Calculated properties

crystal	space group	theory	formation energy [eV atom⁻¹]
HfGeS3	Pnma	r2SCAN+rVV10	-1.20
Ti4Mn3Pt	Pmmm	r²SCAN	-0.37
Ca3VN3	Cmcm	r²SCAN	-1.27
BaGeTeO6	P-6c2	r²SCAN	-1.96
Li2Ti6O13	C2/m	r2SCANh	-3.21
Pb3TiO5	Pmmn	r²SCAN	-1.96
LiTaSe3	C2	r2SCAN+rVV10	-1.00
In3VO6	Ibca	r2SCAN+U	-2.05
Ir3Zn	P63/mmc	r²SCAN	0.07
Hf2ZnN	Cmcm	r2SCAN+rVV10	-1.14
La4Te7	P-42m	r2SCAN+rVV10	-1.74
Ca4S3	R-3m	rev-vdW-DF2	-1.94
BaPdCuAl5	Imm2	r²SCAN	-0.47
Rb2Zn2O3	P21/c	r²SCAN	-1.44
Fe2Zn3	I4/mmm	r2SCAN+rVV10	-0.01
LaYZnAl3	R3m	r²SCAN	-0.49
LiV4O10	Pmn21	r2SCAN+U	-2.36
Sc4GeTe3	Cmmm	r²SCAN	-1.27
half-Heusler ScPtSb	F-43m	r²SCAN	-1.31
CaFe2O4-type SrIn2O4	-	r²SCAN	-2.24
Sr2Mn2O5	Pbam	r²SCAN	-2.64
Ta4Mo3	C2/m	r²SCAN	-0.18
pyrite-type ZnSe2	Pa-3	r2SCAN+rVV10	-0.45
Hf3Al3C	Fd-3m	r²SCAN	-0.59